a cubic AlSb(1 1 0) slab (F-43m) (8.8 Å film) was studied in r2SCAN meta-GGA, where its average nearest-neighbor distance equals 2.658 Å, its geometric slab thickness excluding atomic radii equals 7.109 Å and its minimum interatomic distance equals 2.646 Å.